First-principles data

Task: estimate the rMS-RPBEl result for TiW3 (Ama2, No. 40) (remark: doubtful: it includes the strain energy of another functional's geometry).
Answer: formation energy per atom 0.06 eV/atom

Task: estimate the DFT (r2SCAN) result for MoNbSi (P-62m, No. 189).
Answer: formation energy per atom -0.59 eV/atom

Task: estimate the hybrid DFT (HSE06) result for In4BAs3Sb2 (Cm, No. 8) (remark: doubtful: it includes the strain energy of another functional's geometry).
Answer: formation energy per atom -0.05 eV/atom

Task: estimate the hybrid DFT (HSE06) result for ScYRb2Se2S2 (P2/m, No. 10).
Answer: formation energy per atom -1.93 eV/atom

Q: What does DFT (r2SCAN) give for In2AlCo6Hf3 (Immm, No. 71)?
A: The formation energy per atom is -0.36 eV/atom.

Task: estimate the DFT (r2SCAN) result for InSr2BaO (P4/mmm, No. 123).
Answer: formation energy per atom -1.42 eV/atom

Task: estimate the PET-OMat-S (machine-learned potential) result for SnCd3 (Pm-3m, No. 221).
Answer: formation energy per atom 0.04 eV/atom

Q: What does DFT-PBEsol give for Ru4NiCo3 (Im-3m, No. 229)?
A: The formation energy per atom is 0.34 eV/atom.